compound & symmetry & theory & result \\
\hline
tetragonal In$_{3}$ZnPd$_{4}$Sr$_{2}$ & P$\bar{4}$m2 & r2SCAN meta-GGA & unscreened Drude plasma frequency ħω_p 4.68 eV; lowest principal unscreened plasma frequency 3.29 eV; energy of the lowest plasmon mode 10.54 eV; −Re(ε)/Im(ε) at a wavelength of 633 nm 1.1; percentage of solar radiation absorbed by an opaque slab 30 %; visible transmittance T$_{vis}$ at a film thickness of 10 nm 43 % \\
trigonal Zn$_{6}$NiBa$_{2}$ & P$\bar{3}$m1 & r2SCAN meta-GGA & unscreened Drude plasma frequency ħω_p 4.03 eV; lowest principal unscreened plasma frequency 3.58 eV; energy of the lowest plasmon mode 10.09 eV; −Re(ε)/Im(ε) at a wavelength of 633 nm 0.53; percentage of solar radiation absorbed by an opaque slab 36 %; visible transmittance T$_{vis}$ at a film thickness of 10 nm 35 % \\
orthorhombic In$_{4}$Ni$_{2}$YCa & Amm2 & r2SCAN meta-GGA & unscreened Drude plasma frequency ħω_p 3.98 eV; lowest principal unscreened plasma frequency 3.72 eV; energy of the lowest plasmon mode 12.32 eV; −Re(ε)/Im(ε) at a wavelength of 633 nm 0.02; percentage of solar radiation absorbed by an opaque slab 43 %; visible transmittance T$_{vis}$ at a film thickness of 10 nm 25 % \\
tetragonal Ru$_{2}$CaGeAs & I4mm & r2SCAN meta-GGA & unscreened Drude plasma frequency ħω_p 3.72 eV; lowest principal unscreened plasma frequency 3.51 eV; energy of the lowest plasmon mode 17.38 eV; percentage of solar radiation absorbed by an opaque slab 54 %; visible transmittance T$_{vis}$ at a film thickness of 10 nm 31 %; hyperbolic window width 0.00 eV \\